First-principles data

[B3LYP] orthorhombic Al3PAs2 in Imm2, No. 44, ε_biax = +1.5% in the (001) plane: calculated bandgap energy = 2.63 eV
[HISS] hexagonal La2Ni2I in P-6m2, No. 187: calculated bandgap energy = 0.00 eV
[PBEsol] trigonal In3GaAl2P6 in P3m1, No. 156: calculated bandgap energy = 0.85 eV
[TASK] monoclinic Cd2MgSeTe2 in Cm, No. 8: calculated bandgap energy = 2.49 eV
[r2SCANh] chalcopyrite CuInSe2 in I-42d, No. 122, pressure: 4 GPa: calculated bandgap energy = 0.78 eV [experiment: CuInSe2 (I-42d) at ambient pressure: band gap 1.0 eV]
[RS-DDH] Bi2O2S in Pnnm: calculated bandgap energy = 1.51 eV
[HSEsol] rhombohedral Ba3Zn3SbAs2H3 in R3, No. 146: calculated bandgap energy = 1.76 eV
[vdW-DF-cx] monoclinic Cu2VTeS3 in Cm, No. 8: calculated bandgap energy = 0.00 eV
[r²SCAN] GaAl2As3 in Imm2: calculated bandgap energy = 1.79 eV
[HSE06] orthorhombic Mg2LaZn2 in Fmmm, No. 69: calculated bandgap energy = 0.00 eV
[PBEsol] orthorhombic BaAl2Se2Te2 in Cccm, No. 66: calculated bandgap energy = 2.03 eV
[mBEEF] tetragonal NaCu2VSe4 in P-42m, No. 111, lattice parameters set to AgCu2VSe4 values: calculated bandgap energy = 0.98 eV
[r²SCAN] cubic Mo6GaSi in Pm-3, No. 200: calculated bandgap energy = 0.00 eV
[MS-PBEl] orthorhombic Ag2CuIn in Imm2, No. 44: calculated bandgap energy = 0.00 eV
[HSE06] trigonal AgHg2Cu3 in P-3m1, No. 164: calculated bandgap energy = 0.00 eV
[mBJ] Li2PdH4 in I4/mmm: calculated bandgap energy = 1.87 eV